Calculated properties

Ra₂BiF₇ [Cm] | r²SCAN | net magnetic moment 0.00 μB per atom
Mo₃Si₄ [I4/mmm] | GGA-PBEsol | formation energy -0.53 eV per atom